First-principles data

When the recoil ejection of H from the surface of Ge(100)(2×1) with every dimer capped by OH on one atom and H on the other, the OH groups all on the same side of the row (H recoil perpendicular to and away from the surface, outermost site, 1 H–O surface bond, cell area 1.28 nm², 0 K) is calculated with r2SCAN meta-GGA, the length of its H-O bond to the surface (before the kick) is 0.97 Å, the Bader charge of the kicked H (before the kick) is 0.61 e and the mean Bader charge of the O bonded to it (before the kick) is -1.19 e.